First-principles data

C2/m β-Ga2O3 as a free-standing (100) film of 6 cation layers, indexed on a 12.2 × 3.0 × 5.8 Å cell, 2×1 cell, with 2 H2O taken up on each face per 35 Å² cell by r2SCAN+rVV10 (remark: not checked against measurements) => surface stress component parallel to the 6.08 Å lattice vector (positive = tensile) 0.75 N/m, diagonal component of the surface stress tensor perpendicular to the 6.08 Å lattice vector (tension taken as positive) 1.05 N/m, magnitude of the surface shear stress along the 6.08 Å cell edge 0.12 N/m